Simulation summary

When amorphous Hf53Zr47 oxynitride with 39% N is calculated with r2SCAN meta-GGA (remark: a learned potential made the glass), the static relative permittivity is 26.4. We ran r2SCAN meta-GGA on amorphous Hf33Al30Y24Ta13 oxide (remark: a learned potential made the glass) and found that its static relative permittivity is 15.4.